Relaxed structures from a DFT study of Hf (P63/mmc); in shear on (0001) along [2-1-10]

They can include metastable forms, forms that only their symmetry keeps from distorting, and reference structures, such as a clean host or a free molecule. Many lattices were held, and may come from another functional.

The crystal (Hf), relaxed in r2SCAN with its shear strain held at 1.4% and its other strains free:
{"group": "C2/c", "cell": {"a": 3.194, "b": 5.532, "c": 5.037, "beta": 90.8}, "sites": [["Hf", "4e", 0, "1/3", 0.75]]}

The crystal (Hf), relaxed in r2SCAN with its shear strain held at 3.5% and its other strains free:
{"group": "C2/c", "cell": {"a": 3.193, "b": 5.53, "c": 5.043, "beta": 92.0}, "sites": [["Hf", "4e", 0, 0.3335, 0.75]]}

The crystal (Hf), relaxed in r2SCAN with its shear strain held at 7% and its other strains free:
{"group": "C2/c", "cell": {"a": 3.189, "b": 5.526, "c": 5.061, "beta": 93.99}, "sites": [["Hf", "4e", 0, 0.3344, 0.75]]}

The crystal (Hf), relaxed in r2SCAN with its shear strain held at 10.5% and its other strains free:
{"group": "C2/c", "cell": {"a": 3.182, "b": 5.519, "c": 5.09, "beta": 95.96}, "sites": [["Hf", "4e", 0, 0.336, 0.75]]}

The crystal (Hf), relaxed in r2SCAN with its shear strain held at 14% and its other strains free:
{"group": "C2/c", "cell": {"a": 3.176, "b": 5.506, "c": 5.127, "beta": 97.91}, "sites": [["Hf", "4e", 0, 0.3387, 0.75]]}

The crystal (Hf), relaxed in r2SCAN with its shear strain held at 21% and its other strains free:
{"group": "C2/c", "cell": {"a": 3.16, "b": 5.495, "c": 5.213, "beta": 101.71}, "sites": [["Hf", "4e", 0, 0.3485, 0.75]]}

The crystal (Hf), relaxed in r2SCAN with its shear strain held at 19.25% and its other strains free:
{"group": "C2/c", "cell": {"a": 3.164, "b": 5.494, "c": 5.192, "beta": 100.76}, "sites": [["Hf", "4e", 0, 0.3455, 0.75]]}

The crystal (Hf), relaxed in r2SCAN with its shear strain held at 17.5% and its other strains free:
{"group": "C2/c", "cell": {"a": 3.168, "b": 5.498, "c": 5.169, "beta": 99.82}, "sites": [["Hf", "4e", 0, 0.3429, 0.75]]}

The crystal (Hf), relaxed in PBEsol with its shear strain held at 1.4% and its other strains free:
{"group": "C2/c", "cell": {"a": 3.159, "b": 5.471, "c": 4.995, "beta": 90.8}, "sites": [["Hf", "4e", 0, "1/3", 0.75]]}

The crystal (Hf), relaxed in PBEsol with its shear strain held at 3.5% and its other strains free:
{"group": "C2/c", "cell": {"a": 3.158, "b": 5.468, "c": 5.001, "beta": 92.0}, "sites": [["Hf", "4e", 0, 0.3335, 0.75]]}

The crystal (Hf), relaxed in PBEsol with its shear strain held at 7% and its other strains free:
{"group": "C2/c", "cell": {"a": 3.155, "b": 5.458, "c": 5.02, "beta": 93.99}, "sites": [["Hf", "4e", 0, 0.3342, 0.75]]}

The crystal (Hf), relaxed in PBEsol with its shear strain held at 10.5% and its other strains free:
{"group": "C2/c", "cell": {"a": 3.151, "b": 5.443, "c": 5.05, "beta": 95.96}, "sites": [["Hf", "4e", 0, 0.336, 0.75]]}

The crystal (Hf), relaxed in PBEsol with its shear strain held at 14% and its other strains free:
{"group": "C2/c", "cell": {"a": 3.143, "b": 5.428, "c": 5.091, "beta": 97.9}, "sites": [["Hf", "4e", 0, 0.3395, 0.75]]}

The crystal (Hf), relaxed in PBEsol with its shear strain held at 21% and its other strains free:
{"group": "C2/c", "cell": {"a": 3.125, "b": 5.414, "c": 5.18, "beta": 101.68}, "sites": [["Hf", "4e", 0, 0.3509, 0.75]]}

The crystal (Hf), relaxed in PBEsol with its shear strain held at 19.25% and its other strains free:
{"group": "C2/c", "cell": {"a": 3.129, "b": 5.416, "c": 5.158, "beta": 100.74}, "sites": [["Hf", "4e", 0, 0.3479, 0.75]]}

The crystal (Hf), relaxed in PBEsol with its shear strain held at 17.5% and its other strains free:
{"group": "C2/c", "cell": {"a": 3.134, "b": 5.421, "c": 5.134, "beta": 99.8}, "sites": [["Hf", "4e", 0, 0.3448, 0.75]]}

The crystal (Hf), relaxed in RPBE with its shear strain held at 1.4% and its other strains free:
{"group": "C2/c", "cell": {"a": 3.231, "b": 5.596, "c": 5.106, "beta": 90.8}, "sites": [["Hf", "4e", 0, "1/3", 0.75]]}

The crystal (Hf), relaxed in RPBE with its shear strain held at 3.5% and its other strains free:
{"group": "C2/c", "cell": {"a": 3.23, "b": 5.594, "c": 5.112, "beta": 92.0}, "sites": [["Hf", "4e", 0, 0.3336, 0.75]]}

The crystal (Hf), relaxed in RPBE with its shear strain held at 7% and its other strains free:
{"group": "C2/c", "cell": {"a": 3.226, "b": 5.588, "c": 5.133, "beta": 93.99}, "sites": [["Hf", "4e", 0, 0.3345, 0.75]]}

The crystal (Hf), relaxed in RPBE with its shear strain held at 10.5% and its other strains free:
{"group": "C2/c", "cell": {"a": 3.22, "b": 5.577, "c": 5.166, "beta": 95.96}, "sites": [["Hf", "4e", 0, 0.3362, 0.75]]}

The crystal (Hf), relaxed in RPBE with its shear strain held at 14% and its other strains free:
{"group": "C2/c", "cell": {"a": 3.213, "b": 5.563, "c": 5.209, "beta": 97.89}, "sites": [["Hf", "4e", 0, 0.3392, 0.75]]}

The crystal (Hf), relaxed in RPBE with its shear strain held at 21% and its other strains free:
{"group": "C2/c", "cell": {"a": 3.194, "b": 5.55, "c": 5.307, "beta": 101.66}, "sites": [["Hf", "4e", 0, 0.3499, 0.75]]}

The crystal (Hf), relaxed in RPBE with its shear strain held at 19.25% and its other strains free:
{"group": "C2/c", "cell": {"a": 3.199, "b": 5.551, "c": 5.283, "beta": 100.72}, "sites": [["Hf", "4e", 0, 0.3469, 0.75]]}

The crystal (Hf), relaxed in RPBE with its shear strain held at 17.5% and its other strains free:
{"group": "C2/c", "cell": {"a": 3.203, "b": 5.555, "c": 5.257, "beta": 99.79}, "sites": [["Hf", "4e", 0, 0.344, 0.75]]}
